hydroxylated α-cristobalite SiO<sub>2</sub>(101) (single silanols, 4.9 OH/nm²), reaction O-AlH2(NMe3)* + NH3 → O-AlH(NH2)(NMe3)* + H2 (co-reactant's ligand exchange; following O-H* + AlH3(NMe3) → O-AlH2(NMe3)* + H2; the grafted Al is bonded to one O of the surface), calculated in a cell of 1.63 square nanometers; r2SCAN+rVV10 (remark: this method missed its lab check on barriers; a barrierless path may exist); activation barrier (from the adsorbed state): 0.47 eV; transition-state energy (relative to the separated reactants): -0.26 eV; reverse barrier (from the adsorbed products): 0.80 eV
Ge(110) with a monolayer of H (one on each outermost Ge atom), etch step (*Ge)(*GeH)2Ge(OH) + HF(g) → (*Ge)(*GeH)GeF(OH) + *GeH2 (HF breaking the Ge-Ge chain bond), computational cell spanning 1.36 nm² in the surface plane; RPBE//r2SCAN+rVV10 (remark: r2SCAN+rVV10 missed its lab check on barriers); activation barrier (from the adsorbed state): 2.18 eV; transition-state energy (relative to the separated reactants): 1.87 eV; reverse barrier: 0.86 eV
Si(110) with a monolayer of H (one on each outermost Si atom), etch step (*Si)(*SiH)2Si• + CF3I(g) → (*Si)(*SiH)2SiI + CF3(g) (the dangling bond taking I from CF3I), computational cell spanning 1.25 nm² in the surface plane; r2SCAN+rVV10 (remark: this method missed its lab check on barriers; a barrierless path may exist; semilocal DFT tends to lower or remove radicals' barriers; the saddle may be that of another motion); activation barrier (from the adsorbed state): 0.03 eV; transition-state energy (relative to the separated reactants): -0.24 eV; reverse barrier (from the adsorbed products): 0.52 eV; overall barrier (largest rise from any state to a later one, desorption included): 0.16 eV